First-principles data

TaW3S7Te in P3m1, neutral S interstitial, 36-atom cell; HSE06+D3(BJ) (remark: doubtful: the cells may differ in a second way, such as a distortion that only some of them made, so their differences needn't come from the stated change); electronic DOS in a window of about ±0.4 eV centered on the Fermi energy: 0.174 states/eV per atom
trigonal IrSb2Sc6 in P31m, No. 157; HSE06; electronic DOS in a window of about ±0.4 eV centered on the Fermi energy: 0.779 states/eV per atom
Sn2Si5C6Ge in R3m, B substituting for C (site 4 of 6), 1 in 18; LDA; electronic DOS in a window of about ±0.4 eV centered on the Fermi energy: 0.064 states/eV per atom
AgZnGa in P3m1, Al substituting for Ga, 1 in 9; TM (remark: doubtful); electronic DOS in a window of about ±0.4 eV centered on the Fermi energy: 0.350 states/eV per atom
tetragonal Ca2Pt3Si4Zn in P-4m2, No. 115, neutral point defect Si_i, 40-atom cell; HSE06; electronic DOS in a window of about ±0.4 eV centered on the Fermi energy: 0.301 states/eV per atom
trigonal MoNbSeTe3 in P3m1, No. 156; HSE06; electronic DOS in a window of about ±0.4 eV centered on the Fermi energy: 0.174 states/eV per atom; spin polarisation near the Fermi level: -38.86 %; highest spin moment of any atom: 0.617 Bohr magnetons
monoclinic Ag4In8Sr in C2/m, No. 12, neutral point defect V_In (14-fold site), 26-atom cell; PBEsol; electronic DOS in a window of about ±0.4 eV centered on the Fermi energy: 0.344 states/eV per atom
hexagonal B2Nb, neutral point defect V_B, 24-atom cell; r2SCAN; electronic DOS in a window of about ±0.4 eV centered on the Fermi energy: 0.277 states/eV per atom
monoclinic S5Se3TaW3 in Cm, No. 8, neutral point defect Se_W (site 2 of 3), 24-atom cell; vdW-DF-cx; electronic DOS in a window of about ±0.4 eV centered on the Fermi energy: 0.185 states/eV per atom
Ba4Ge2O in P21/m; PBEsol; electronic DOS in a window of about ±0.4 eV centered on the Fermi energy: 0.393 states/eV per atom
orthorhombic Bi3Sr2 in Pnna, No. 52; HSEsol; electronic DOS in a window of about ±0.4 eV centered on the Fermi energy: 0.238 states/eV per atom
SeTeW, point defect Ga_W in a sheet, 25% Ga; PBEsol+SOC; electronic DOS in a window of about ±0.4 eV centered on the Fermi energy: 0.427 states/eV per atom